{"formula": "Sr2ZrHfO6", "sg": "#25", "xc": "DFT-PBE", "computed band gap Eg [eV]": 3.6}
{"formula": "Ca3Ag3P2As", "sg": "#174", "xc": "r²SCAN+D3(BJ)", "computed band gap Eg [eV]": 0.0}
{"formula": "ordered Hf0.5Zr0.5Se2", "case": "two-dimensional structure, uniaxial strain εxx = +3%, x ∥ shortest lattice vector", "xc": "DFT-HSE06", "computed band gap Eg [eV]": 1.0}
{"formula": "Ti2CrN3", "sg": "#12", "case": "shear strain of +4.5% between the [010] and [001] directions", "xc": "vdW-DF-cx", "computed band gap Eg [eV]": 0.0}
{"formula": "CaI2 (calcium iodide)", "case": "two-dimensional structure", "xc": "HSE06@PBE", "computed band gap Eg [eV]": 5.2}
{"formula": "KScSn2O6", "sg": "Amm2", "xc": "SCAN", "computed band gap Eg [eV]": 1.5}
{"formula": "Cu2InGaO4", "sg": "#10", "case": "constrained to the Cu2InAlO4 lattice", "xc": "DFT-PBEsol", "computed band gap Eg [eV]": 0.7}
{"formula": "BiSbO3", "sg": "#148", "xc": "HSE06@PBE", "computed band gap Eg [eV]": 3.3}
{"formula": "MnZr2Al", "sg": "Fm-3m", "xc": "PW91", "computed band gap Eg [eV]": 0.0}
{"formula": "Mn2Sb", "sg": "P-62m", "xc": "optB86b-vdW", "computed band gap Eg [eV]": 0.0}
{"formula": "CaTiO3", "sg": "Pm-3m", "case": "on the lattice of PbTiO3", "xc": "GW (G₀W₀@LDA)", "computed band gap Eg [eV]": 3.3, "lab value": "unstrained CaTiO3 (Pnma): band gap 3.6 eV (approximate)"}
{"formula": "HfNbO4", "sg": "Cmmm", "xc": "DFT-PBEsol", "computed band gap Eg [eV]": 0.0}